DFT results

Task: estimate the r²SCAN result for ordered InSe0.75S0.25 [No. 187].
Answer: CBM effective mass 0.13 m0

Q: What does WC give for 1:2 ordered perovskite Ba3MgNb2O9 (at 7.5 GPa)?
A: The CBM effective mass is 0.68 m0.

Task: estimate the r²SCAN result for ordered Cd0.5Mg0.5S0.5Se0.5 [No. 156] (+1.5% strain along [1-100], no Poisson relaxation).
Answer: CBM effective mass 0.18 m0

Task: estimate the GGA-PBE result for BaPbZr2O6 [No. 123] ((001) biaxial strain, ε = +1%) (remark: doubtful).
Answer: CBM effective mass 0.47 m0